Calculated properties

When the reaction Zr(NMe2)4 → Zr(NMe2)3* + NMe2* (Zr(NMe2)4 = tetrakis(dimethylamido)zirconium) at a full inhibitor layer of bis(dimethylamino)dimethylsilane (bound by SiMe2(NMe2)2 + H* → SiC4H12N* + C2H7N; 2.3 per nm²) on hydroxylated monoclinic ZrO$_2$ (-111) surface with a bridging OH density of 4.5 nm⁻² (supercell area 1.33 nm², p$_{gas}$ = 10 Pa) is calculated with transition-state theory on rev-vdW-DF2//r2SCAN+rVV10 (remark: not checked against measurements; from a constrained structure, not a true saddle; the reference layer relaxed to a lower form; with estimated vibrations), the log10 of the rate constant of the reaction from the adsorbed state in s⁻¹ (250 °C) is -47.8.
When the O interstitial in hexagonal Os in P6$_3$/mmc (in 1 bar H$_2$O + 1 bar H$_2$, provided no compound precipitates) is calculated with RPBE on rescaled r2SCAN geometries (remark: the same calculation in r2SCAN missed its lab check on heats of solution), the log10 of the solubility in O atoms per host atom (100 °C) is -71.4, the log10 of the solubility in O atoms per host atom (400 °C) is -40.6 and the log10 of the solubility in O atoms per host atom (800 °C) is -26.2.
We ran r2SCAN+rVV10 on atomic F adsorbed on hydroxylated bixbyite In2O3(111), with 3.4 bridging OH per nm² (adsorbate density 0.56 nm^-2) (remark: the gap nearly closes, so it's sensitive to the cell and method) and found that its shortest bond from adsorbate F to surface In is 2.04 Å and its shortest hydrogen bond (O-H···F, from the surface's H to the acceptor) is 1.74 Å.
When the reaction SiCl2(g) + H* → SiHCl2* (insertion in a surface bond) at a surface Si atom at a step's edge on H-terminated Si(001)-(2×1) with nonrebonded SB steps (4.73 nm² supercell) is calculated with transition-state theory on RPBE//r2SCAN+rVV10 (remark: not checked against measurements), the log10 of the rate of crossing the barrier in s⁻¹ (from the gas at 1 Torr, per free site, 400 °C) is -7.3, the log10 of the rate of crossing the barrier in s⁻¹ (from the gas at 1 Torr, per free site, 600 °C) is -5.3, the log10 of the rate of crossing the barrier in s⁻¹ (from the gas at 1 Torr, per free site, 800 °C) is -4.1 and the log10 of the rate of crossing the barrier in s⁻¹ (from the gas at 1 Torr, per free site, 1000 °C) is -3.2.
When substitutional Sc on the Mo site in freestanding 2H-MoTe$_2$ monolayer is calculated with dielectric-dependent range-separated hybrid r2SCAN (remark: a charge is only barely stable), the highest stable charge is 1 e and the lowest stable charge is -2 e.
We ran scalar-relativistic LDA on a pair of neutral K and Zr atoms in vacuum (lowest-lying state found, central collision (b = 0), energy in the centre-of-mass frame) (remark: not checked against measurements) and found that its distance of closest approach (at 1 eV) is 2.088 Å, its distance of closest approach (at 3 eV) is 1.898 Å, its distance of closest approach (at 10 eV) is 1.640 Å, its distance of closest approach (at 30 eV) is 1.371 Å, its distance of closest approach (at 100 eV) is 1.064 Å and its distance of closest approach (at 300 eV) is 0.810 Å.
We ran TASK on r2SCAN geometries on Si$_3$Ge (P-4m2) at a substitutional Te doping level of 1.5×10²¹/cm³ (4.17% of Si positions) (ordered alloy, periodic array of neutral dopants, site beside 2 Si and 2 Ge, at the undoped r2SCAN lattice, site symmetry mm2, no spin-orbit coupling) (remark: not checked against measurements; another form is close in energy, and other methods may prefer it) and found that its number of free electrons per dopant is 2.
We ran LAK on r2SCAN geometries on an O atom (bonded to 1 Ga and 2 Zn at 1.83 to 1.93 Å) in amorphous Ga-Zn mixed oxide with a molar Ga-to-Zn ratio of 2:1 (pristine, quenched model 2) (remark: such values missed their lab check; a learned potential made the glass) and found that its quadrupole coupling C_Q of ¹⁷O is 5.30 MHz.
When polar orthorhombic (Pca21) HfO2 with Al on 6.25% of the cation sites and compensating vacancies on 1.56% of the O sites ((001) film at +2% biaxial strain, one quasi-random Hf30Al2O63 cell, uniform polarization reversal with oxygen crossing the cation planes, through Pbcm) is calculated with r2SCAN+rVV10, the volume per cation site (at the transition state) is 32.81 Å³ and the calculated band gap (at the transition state) is 3.9 eV.
When one Ca atom on free-standing pristine monolayer h-BN (where it lands) is calculated with r2SCAN+rVV10, the Bader charge of Ca is 0.14 e, the Hirshfeld moment of Ca is 0.00 μB, the net spin moment is 0 μB, the shortest Ca-N distance is 3.52 Å and the shortest Ca-B distance is 3.80 Å.
When Co substituting for Ni at the (110) twin boundary in MnP-type NiSi (one solute atom per 0.68 nm²) is calculated with RPBE (remark: not checked against measurements), the segregation energy from a substitutional site in bulk NiSi (negative if bound) (most stable site) is -0.02 eV.
We ran PBE0-D3(BJ)/SMD//B3LYP-D4 on Si–O bond cleavage by aqueous H$_2$PO$_4$⁻ in the low-k organosilicate cluster model Si(CH$_3$)$_3$-OSiH$_3$ (microsolvated by 3 additional H2O, c(etchant) = 1 mol/L, direct path without an adduct) (remark: this method missed its lab check) and found that its Gibbs energy of the reactant complex relative to the separated reactants (25 °C) is 19.3 kJ/mol, its Gibbs energy of the transition state relative to the separated reactants (Si-O forms and Si-O breaks, 25 °C) is 119.5 kJ/mol and its Gibbs energy of the product complex relative to the separated reactants (25 °C) is 10.3 kJ/mol.
When gaseous SnO(OH)⁺ (singlet, rearranged, cation of: hydroxooxotin) is calculated with ωB97X-D3(BJ), the harmonic wavenumber (mode 1 of 6 in ascending order) is 300 cm-1, the harmonic wavenumber (mode 2 of 6 in ascending order) is 576 cm-1, the harmonic wavenumber (mode 3 of 6 in ascending order) is 615 cm-1, the harmonic wavenumber (mode 4 of 6 in ascending order) is 933 cm-1, the harmonic wavenumber (mode 5 of 6 in ascending order) is 1269 cm-1 and the harmonic wavenumber (mode 6 of 6 in ascending order) is 3737 cm-1.
When SiH$_3$Cl adsorbed on RhSi(011) (MnP type, b < a < c setting) with Si termination is calculated with RPBE//rev-vdW-DF2 (remark: the same calculation in rev-vdW-DF2 missed its lab check; some starts fell apart, so it may be short-lived), the adsorption energy (negative if bound) is 0.08 eV and the formation energy (against SiH4(g), HCl(g) and H2(g)) is -0.60 eV.
We ran r2SCAN on r2SCAN+rVV10 geometries on reacted XeF2 (split into Xe (on Ru), F (on Al) and F (on Al and Ru)) on bare (110) face of RuAl (1.00 nm⁻² coverage) (remark: other products may be lower) and found that its work function with the adsorbate is 4.63 eV.
We ran a collision-limit estimate on CCSD(T)//PBE0-D3(BJ) with Lindemann falloff on the gas-phase reaction CH3CHNH → CH3CHN + H (remark: not checked against measurements) and found that its log10 of an upper bound on the rate constant in s⁻¹ (300 °C, in 100 Pa of N2) is -17.3.
We ran HSE06 on r2SCAN geometries on a Zn atom (bonded to 4 O; 2.49 Å from the defect) at interstitial H (charge -1; as a hydroxyl; nearest metals Zn at 2.5 Å, Zn at 2.7 Å, Zn at 2.8 Å, Ga at 2.9 Å and Ga at 3.0 Å) in amorphous Ga-Zn mixed oxide with a molar Ga-to-Zn ratio of 1:2 (remark: such values missed their lab check; a learned potential made the glass; it may ionize in a larger cell; metals trap two of the electrons, and in HSE06 such forms are almost never as stable as charge +1) and found that its quadrupole coupling C_Q of ⁶⁷Zn is 13.5 MHz.
We ran binary-encounter-Bethe (BEB) theory on Hartree-Fock orbitals with an ωB97M-V threshold on gaseous Sb(OMe) (name: methoxoantimony) (remark: not checked against measurements) and found that its total electron-impact ionization cross section at 50 eV is 8.58 Å², its total electron-impact ionization cross section at 70 eV is 8.83 Å², its total electron-impact ionization cross section at 100 eV is 8.42 Å², its total electron-impact ionization cross section at 200 eV is 6.53 Å², its total electron-impact ionization cross section at 500 eV is 3.77 Å² and its total electron-impact ionization cross section at 1000 eV is 2.27 Å².
When the SiH$_4$ adsorption complex on an amorphous SiO$_2$ surface carrying Si-CH$_3$ groups (4.1 groups/nm²) (intact molecule, surface coverage 0.69 nm^-2) is calculated with r2SCAN+rVV10 (remark: not checked against measurements; one small patch, and a learned potential made the glass), the adsorption energy (negative if bound) is -0.28 eV.
When a 3-atom W cluster on chlorinated monoclinic HfO2(-111), with 2.3 terminal Cl and 6.9 bridging Cl per nm² (most stable structure found, including reactions with the surface) is calculated with r2SCAN+rVV10 (remark: it reacts with the surface, and a lower structure may well be missing), the shortest W-W distance within the cluster is 2.33 Å, the shortest distance to a surface Cl atom is 2.27 Å, the net Bader charge on the cluster is 1.05 e, the net Hirshfeld spin moment on the cluster is 0.0 μB and the adhesion energy against the free cluster frozen in this shape (positive if bound) is 6.82 eV.
We ran r2SCAN with semicore states on an O atom (bonded to 1 In, 1 Ga and 2 Zn at 1.86 to 2.24 Å) in amorphous In-Ga-Zn oxide (In:Ga:Zn = 1:1:2) (defect-free, quenched sample 5) (remark: such values missed their lab check; a learned potential made the glass) and found that its quadrupole coupling C_Q of ¹⁷O is 3.46 MHz.
When C out-diffusion at the Al/Ni-terminated NiAl(110) surface (1.4 carbon atoms per square nanometer, reaching the best surface site from the best buried site no deeper than 2.15 Å) is calculated with RPBE + harmonic transition-state theory on rescaled rev-vdW-DF2 geometries and vibrations (remark: not checked against measurements), the log10 of the rate constant in s⁻¹ (200 °C) is 12.8, the log10 of the rate constant in s⁻¹ (300 °C) is 12.9 and the log10 of the rate constant in s⁻¹ (400 °C) is 12.9.
When anatase-phase TiO$_2$ with 1 Ti replaced by La and 1 O replaced by F in a cell of 16 formula units (lowest arrangement found, stress-free, space group Pm, the ideal anatase cell's axes a ≤ b, single domain at 0 K and fixed strain) is calculated with r2SCAN+rVV10 with PBEsol's Born charges and ε∞ (remark: this method missed its lab check; the cell is polar, so this may be a frozen ferroelectric's response), the permittivity between fields of ±1 MV/cm (along a) is 51.3, the polarization induced by 1 MV/cm (along a, in the stiffer sense) is 4.44 μC/cm², the energy density stored at 1 MV/cm (along a, in the stiffer sense) is 2.20 J/cm³, the polarization induced by 1 MV/cm (along a, in the softer sense) is 4.46 μC/cm² and the energy density stored at 1 MV/cm (along a, in the softer sense) is 2.21 J/cm³.
When gaseous HfCp2(OH)⁻ (singlet, anion of: bis(cyclopentadienyl)(hydroxo)hafnium) is calculated with ωB97X-D3(BJ) (remark: more diffuse functions might bind the anion more; the ion is at best metastable), the shortest Hf-C distance (center to ligand) is 2.384 Å, the longest Hf-C distance (center to ligand) is 2.547 Å, the Hf-O distance is 2.061 Å, the Cp-Hf-Cp angle is 139 degrees, the smallest Cp-Hf-O angle is 109 degrees and the largest Cp-Hf-O angle is 112 degrees.